| formula | symmetry | case | method | remark | surface energy [J/m2] |
|---|---|---|---|---|---|
| Al2AgAu2Sr | P-3m1 | (10-10) face, 11.5 Å thick | HSE06 | doubtful: it includes the strain energy of another functional's geometry | 1.2 |
| BiSc2SbO8 | Cmmm | (010) face, 3.5 Å thick | SevenNet-l3i5 (machine-learned potential) | - | 0.9 |
| Nb2TiC | P63/mmc | (10-10) face, 5.3 Å thick | r²SCAN | - | 2.5 |
| MnCaF6 | C2/m | (010) face, 5.7 Å thick | PBEsol | - | 0.5 |
| Bi2MgBa | P4/nmm | (100) face, 4.7 Å thick | PBEsol | - | 0.6 |
| GaAlN2 | Pna21 | (100) surface, 8.2 Å film | HSE06 | - | 2.0 |
| In3Cu | P21/m | (010) face, 15.8 Å thick | r²SCAN | - | 0.6 |
| Ti6CoCu5 | Cmm2 | (010) surface, 12.9 Å film | r²SCAN+rVV10 | - | 2.1 |